DFT results

free-standing (101) slab of polar orthorhombic (Pca21) ZrO$_{2}$ with 8 cation layers, top and bottom surfaces each with 2 adsorbed H$_{2}$O per 37 Å² cell, polar direction c by r2SCAN+rVV10 (remark: not checked against measurements; it may have no barrier to the lower form; only metastable) => spacing between cation layers 7 and 8 (counted from the polarization's positive face) 1.727 Å